1. hydroxylated m-ZrO2(-111) with 4.5 × 10¹⁴ bridging OH/cm², reaction HfI4 → HfI3* + I*, A = 1.33 nm² per cell: r2SCAN+rVV10 dTS(Hf–O) of the bond formed in the reaction 2.08 Å, dTS(I–Zr) of the bond formed in the reaction 3.13 Å, dTS(Hf–I) of the bond cleaved in the reaction 4.18 Å, TS imaginary frequency (lower bound) 33 cm-1